compound	symmetry	system	method	ΔE_sub [eV]
NbCo4Al	F-43m	Ge substituting for Al, 1 in 4	HSE06	0.71